Computed values

- gaseous AlH3: ωB97M-V//r2SCAN+rVV10 (remark: only r2SCAN+rVV10 has a lab check's verdict) energy change on forming the dimer from two monomers, per dimer -1.58 eV
- gaseous InF2Cl: ωB97M-V//r2SCAN+rVV10 (remark: only r2SCAN+rVV10 has a lab check's verdict) energy change on forming the dimer from two monomers, per dimer -2.10 eV